gaseous In2(NMe2)4(Me)2, from the crystal with space group P21/c, 4 formula units per primitive cell, hypothetical packing copied from the Ga analogue, an ordered model of a disordered crystal by rev-vdW-DF2 -> dipole moment 0.45 D, mean In-N bond length 2.197 Å, mean In-C bond length 2.170 Å
gas-phase DI process e⁻ + Ta(NH2)2 → 2e⁻ + Ta(NH2)⁺ + NH2 by B2GP-PLYP-D3(BJ)//ωB97X-D3(BJ) (remark: not checked against measurements; a ground state's spin is unsure) -> thermochemical threshold energy at 0 K 11.34 eV
bare W(110) slab, reaction HfCl4 → HfCl3* + Cl* at a full inhibitor layer of 1-hexyne (bound by BuCCH → C6H9* + ½ H2; 5.4 per nm²), less one molecule per cell,, at a gas pressure of 10 Pa, in a 1.48 nm² simulation cell by transition-state theory on rev-vdW-DF2//r2SCAN+rVV10 (remark: not checked against measurements; from a constrained structure, not a true saddle; other bonds change too; the top may be a constrained point on the way into the layer; with estimated vibrations) -> log10 of the reverse rate constant in s⁻¹ (250 °C) 1.8
clean Mo(110) vs. amorphous SiO2 with 4.1 OH/nm², initial uptake of dicarbonyl(cyclopentadienyl)(ethyl)ruthenium with no inhibitor, p_precursor = 10 Pa by transition-state theory on rev-vdW-DF2//r2SCAN+rVV10 (no better than guessing on published processes) (remark: this method missed its lab check on sticking probabilities; first steps on ideal surfaces, not a film's selectivity; one patch of a glass that a learned potential made; the slab has a lower form; this approach missed its lab check on selectivity; uptake on Mo(110) may be too high; uptake on SiO2 is rough) -> log10 of the uptake rate on Mo(110) over that on SiO2 (150 °C) 6.7, log10 of the uptake rate on Mo(110) over that on SiO2 (250 °C) 6.4, log10 of the uptake rate on Mo(110) over that on SiO2 (350 °C) 6.2
Al(CH3)3I(ads) → Al(CH3)2I(ads) + CH3(ads) on Al3Ti(110) with Al termination by optB88-vdW//rev-vdW-DF2 (remark: this method puts whole depositions too far uphill; an adsorbate has partly split) -> reaction energy (each species adsorbed separately) -0.28 eV
Mg at the Cu(111)/Ru(0001) coincidence interface, Cu-site substitution 3.2 Å from the interfacial plane, one impurity atom per 0.72 nm², supercell of 13:12 surface unit cells, 16.1° in-plane rotation, -2.7% and -2.7% strain applied to Ru by DFT-r2SCAN (remark: not checked against measurements; an idealized interface, with no sites tried inside the Ru) -> segregation energy from a substitutional site in bulk Cu (negative if bound) -0.06 eV
amorphous hydrogenated silicon-rich nitride (SiN:H) with 13 atomic percent hydrogen (simulation cell Si52N56H16), reaction Si-Si + H2O → Si-OH + H-Si of one molecule with one Si-Si bond, at one 2.37 Å bond picked for a low product, with the attacked Si bonded to 3 N and 1 Si, and the leaving Si to 3 N and 1 Si at angles of 98°, 98° and 117° to the bond by rev-vdW-DF2 on r2SCAN+rVV10 geometries (remark: not checked against measurements; the glass is a bond-switching model) -> energy of the molecule beside the bond before it reacts (relative to the free gas and the empty glass) 0.54 eV
ZnGaInO4 in P2/m, monoclinic, zinc-site vacancy, cation-ordered structure, total magnetic moment 1 μB for q = +1 and 0 μB for q = 0 by DFT-HSE06 (remark: one charge is never the lowest (negative U)) -> mass-weighted displacement ΔQ between the charge states (+1/0) 3.22 amu^½ Å, largest displacement of an atom between the charge states (+1/0) 0.27 Å
S substituting for Al at the Σ5 (310)[001] symmetric tilt grain boundary in CsCl-type RhAl, one solute atom per 0.84 nm² by DFT-r2SCAN (remark: not checked against measurements) -> segregation energy from a substitutional site in bulk RhAl (negative if bound) (most stable site) -2.04 eV
SiO2/Si(001) (model 3), Si dangling bond (backed by three Si, a centre of the Pb family) with added SH near the interface, z = 0.9 Å into Si, with z = 0 at interface 1 by HISS (remark: one site in one model; shallow levels aren't counted; a lower structure may be missing) -> stable charge across the gap of Si 0.00 e
the reaction cyclo[C(CHC)CCHCHCCH(O)]* → CCHCHCC(CHC)CHO* on Ru(10-15) by RPBE//rev-vdW-DF2 -> activation barrier from the adsorbed reactant 0.78 eV
5-layer-thick WSe2 nanosheet stacked in the order AbA, BaB, AbA, BaB, AbA, stacking order: bottom → top, anions: uppercase by r2SCAN+rVV10 (remark: not checked against measurements) -> mean electrostatic potential at layer 5's atoms minus layer 4's (from the bottom) -7.1 mV, electron transfer upward from layer 4 to layer 5 0.10 ×10¹² cm⁻²
alpha-quartz SiO2, platinum in an interstitial position, charge -1, spin 1/2, about C1 symmetry, nucleus: Pt with 1 Si at 2.20 Å and 2 O at 2.34 to 2.35 Å, part of the defect and with the most spin by r2SCAN on HSE06 geometries (remark: transition-metal guests' couplings missed their lab check; this charge is never the stable one; the orbital term is left out, and may be large; in a test radical the isotropic part was over 25% off the all-electron value) -> axial ¹⁹⁵Pt hyperfine coupling b (A∥ = a + 2b) 74.8 MHz
gas-phase reaction Hf(CH3CH(CH3)O)4 + SiH3OH → Hf(CH3CH(CH3)O)3(OSiH3) + CH3CH(CH3)OH, second reactant: a molecular model of a lone silanol, in its smallest model; surface modeled: silica by r2SCAN-D4//ωB97X-D3(BJ) (remark: not checked against measurements; the saddle lies below the separated products) -> activation enthalpy at 298 K (from separated reactants, singlet path) -47.5 kJ/mol
threefold-coordinated N with a dangling bond (bonded to three Ga) near Si3N4/GaN interfaces on polar GaN faces, 0.8 Å into the GaN from interface 2, the N face, (000-1), of GaN against Si3N4, total charge 0, reaction: N-H + H′2 → N-H′ + HH′ by RPBE (remark: one path at one site in one model; an end point may not be fully relaxed; more than one step, with one saddle converged; the path dips below its start; not checked against measurements) -> forward barrier 0.60 eV
fcc Ir(100) with an ordered adlayer of one O atom per primitive surface cell, primitive surface cell by DFT-r2SCAN (remark: not checked against measurements; the layer's order was imposed; the layer has no moiré or disorder to scatter from) -> fraction of electrons reflected into another band 0.15
tetragonal ZrO2:Si (P42/nmc, Si at 6.25% of cations), polar-phase (111) in-plane lattice, ε∥ = +1%, this phase in its lowest-energy epitaxial orientation, single quasirandom Zr30Si2O64 supercell by DFT (LDA) (remark: not checked against measurements; the tetragonal cell is distorted, and is tetragonal only on average) -> shortest edge of the pseudocubic cell 5.027 Å, middle edge of the pseudocubic cell 5.055 Å, longest edge of the pseudocubic cell 5.140 Å
AlN, gold incorporated on the aluminum sublattice, chemical potentials referenced to the elemental phases by r2SCAN with HSE06 band edges (remark: not checked against measurements) -> formation energy with Fermi level in mid gap 8.04 eV, most stable charge with Fermi level in mid gap -1 e
first intermediate in the aqueous cleavage of the Ge-O bond of Ge(OH)3-OH by H2O2 (keeping its O-O bond), 3 further explicit waters, etchant at 1 mol/L, associative path; at this point: adduct by B3LYP-D4/C-PCM -> Ge-O distance (bond to the leaving group) 1.889 Å
hydroxylated m-HfO2(-111) slab with 2.3 singly coordinated and 2.3 bridge-bonded OH groups per nm² of surface, N atom (bonded to 2 C and Hf; accepting an H bond from O; one of 2 alike) of intact adsorbed HfCp(NMe2)3, areal coverage of 0.76 per square nanometer by PBEsol ΔSCF on r2SCAN+rVV10 geometries (remark: its lab check passed, but had no case like this) -> core-level N 1s binding energy (from the vacuum level of the adsorbate-free surface, calibrated to one measured line) 403.29 eV
reaction Sc(MeCp)2* → Sc(cyclo[C(CH2)CHCHCHCH])(MeCp)* + H* on Sc/Si-terminated ScSi(010) (axes c < a < b) by r2SCAN+rVV10//rev-vdW-DF2 (remark: the same calculation in rev-vdW-DF2 missed its lab check; the barrier may be too low, as DFT didn't follow the whole path) -> activation barrier from the adsorbed reactant 1.19 eV
amorphous Si3N4 with 4.3×10¹⁴ cm⁻² NH2 and 4.3×10¹⁴ cm⁻² NH, (cyclopentadienyl)trimethoxohafnium adsorbed on a full inhibitor layer of acetic acid (bound by AcOH + NH2* → C2H3O2* + NH3; 4.3 per nm²), less one molecule per cell,, surface cell area 1.16 nm² by HSE06-D3(BJ)//r2SCAN+rVV10 (remark: not checked against measurements; one patch of a glass that a learned potential made; the slab has a lower form) -> molecular adsorption energy (negative if bound) -1.01 eV
gaseous PtCl2 by PBE0-D3(BJ) (remark: spin-orbit coupling is treated only roughly) -> Pt-Cl distance (centre to ligand) 2.145 Å, intrinsic atomic orbital charge on the central Pt 0.55 e, Bader charge on the central Pt 0.61 e
amorphous In-Ga oxide (In:Ga = 1:5), O vacancy (charge +1; the missing O was bonded to 2 In and 2 Ga; nearest metals Ga at 2.1 Å, In at 2.2 Å, In at 2.2 Å, Ga at 2.6 Å and Ga at 3.1 Å) by LAK on r2SCAN geometries (remark: not checked against measurements; a learned potential made the glass; this form is never the stable one in HSE06) -> standard deviation of the whole ESR pattern from In, Ga and H hyperfine splittings 227.9 mT, standard deviation of the whole ESR pattern from In, Ga and H hyperfine splittings (without the nucleus that adds most) 126.0 mT, participation ratio of the spin (as a share of a cell of about 180 atoms) 0.065